Simulation summary

Compound  Symmetry  Case  Functional  Remark  Defect formation enthalpy ΔHf [eV]
tetragonal MgIr2In  P4/mmm  neutral indium vacancy, 32-atom cell, from the pure elements  DFT-PBEsol  -  4.09
tetragonal La2Zn4SnGe3  P-4m2  neutral interstitial boron atom, 30-atom cell, from the pure elements  DFT-PBEsol  -  1.75
rhombohedral HgMnF6  R-3  neutral mercury vacancy, 32-atom cell, from the pure elements  MS-PBEl  doubtful: it includes the strain energy of another functional's geometry  5.00
trigonal ordered ZnSe0.25Te0.75  P3m1  neutral native zinc interstitial, 32-atom cell, from the pure elements  rSCAN  doubtful: it includes the strain energy of another functional's geometry  2.17